- platinum adatom on a free-standing trigonal-prismatic (2H) MoSe2 monolayer: HSE (remark: not checked against measurements) binding energy of the free neutral atom to the sheet (positive if bound) 2.18 eV
- an adatom of Pd on free-standing monolayer 1T-SnS2: HSE (remark: not checked against measurements) binding energy of the free neutral atom to the sheet (positive if bound) 2.64 eV
- yttrium adatom on a free-standing trigonal-prismatic (2H) MoTe2 monolayer: rev-vdW-DF2 (remark: not checked against measurements) binding energy of the free neutral atom to the sheet (positive if bound) 1.90 eV
- intralayer S interstitial in free-standing monolayer Janus 2H-WSSe: HSE (remark: the same atoms are lower as another defect; not checked against measurements) binding energy of the free neutral atom to the sheet (positive if bound) -2.69 eV
- 1T-PtS2 (monolayer, free-standing), defect: Ti adatom: rev-vdW-DF2 (remark: the same atoms are lower as another defect; not checked against measurements) binding energy of the free neutral atom to the sheet (positive if bound) 5.43 eV
- 1T-HfSe2 (monolayer, free-standing), defect: Al adatom: rev-vdW-DF2 (remark: depends on the cell's size; not checked against measurements) binding energy of the free neutral atom to the sheet (positive if bound) 2.44 eV
- interstitial sulfur embedded within a suspended 2H-phase MoS2 monolayer subjected to 4% equibiaxial tension: HSE (remark: the same atoms are lower as another defect; not checked against measurements) binding energy of the free neutral atom to the sheet (positive if bound) -1.71 eV
- Au adatom on free-standing monolayer GeS (puckered): rev-vdW-DF2 (remark: not checked against measurements) binding energy of the free neutral atom to the sheet (positive if bound) 1.66 eV
- sulfur ad-atom on a free-standing TiS3 sheet one layer thick: HSE (remark: depends on the cell's size; not checked against measurements) binding energy of the free neutral atom to the sheet (positive if bound) 1.56 eV
- adatom of O on free-standing monolayer WSe2 (2H) under 2% biaxial compression: r2SCAN+rVV10 (remark: the same atoms are lower as another defect; not checked against measurements) binding energy of the free neutral atom to the sheet (positive if bound) 2.35 eV
- Y_ad on free-standing ML h-BN: rev-vdW-DF2 (remark: not checked against measurements) binding energy of the free neutral atom to the sheet (positive if bound) 0.54 eV
- 1T-ZrS2 (monolayer, free-standing), defect: Zr adatom: rev-vdW-DF2 (remark: not checked against measurements) binding energy of the free neutral atom to the sheet (positive if bound) 6.15 eV
- C interstitial inside the layer of free-standing monolayer 2H-WS2: r2SCAN+rVV10 (remark: the same atoms are lower as another defect; not checked against measurements) binding energy of the free neutral atom to the sheet (positive if bound) 2.67 eV
- single F atom adsorbed on the Se side of free-standing 2H Janus MoSSe monolayer: HSE (remark: not checked against measurements) binding energy of the free neutral atom to the sheet (positive if bound) 1.20 eV
- titanium ad-atom on a free-standing InSe sheet one layer thick: rev-vdW-DF2 (remark: not checked against measurements) binding energy of the free neutral atom to the sheet (positive if bound) 3.76 eV
- As adatom on freestanding 1L β-arsenene: rev-vdW-DF2 (remark: depends on the cell's size; not checked against measurements) binding energy of the free neutral atom to the sheet (positive if bound) 1.69 eV
- oxygen ad-atom on a free-standing WSi2N4 sheet one layer thick: rev-vdW-DF2 (remark: not checked against measurements) binding energy of the free neutral atom to the sheet (positive if bound) 2.81 eV
- In_ad on free-standing ML phosphorene: HSE (remark: depends on the cell's size; not checked against measurements) binding energy of the free neutral atom to the sheet (positive if bound) 1.28 eV
- an adatom of Al on free-standing monolayer GaS: rev-vdW-DF2 (remark: not checked against measurements) binding energy of the free neutral atom to the sheet (positive if bound) 1.04 eV
- Pt interstitial impurity inside a free-standing octahedral (1T) PtSe2 monolayer: r2SCAN+rVV10 (remark: the same atoms are lower as another defect; not checked against measurements) binding energy of the free neutral atom to the sheet (positive if bound) 3.17 eV
- adsorbed Sb adatom on a free-standing pentagonal PdSe2 sheet one layer thick: rev-vdW-DF2 (remark: not checked against measurements) binding energy of the free neutral atom to the sheet (positive if bound) 2.08 eV
- interstitial atom of Ga sitting inside the free-standing GaTe monolayer: rev-vdW-DF2 (remark: the same atoms are lower as another defect; not checked against measurements) binding energy of the free neutral atom to the sheet (positive if bound) 0.97 eV